* TiNCl3* dissociation into TiCl3* and N* on the N/Ti-terminated TiN(100) surface: r²SCAN+rVV10//rev-vdW-DF2 (remark: the same calculation in rev-vdW-DF2 missed its lab check) activation energy from the adsorbed reactant 2.76 eV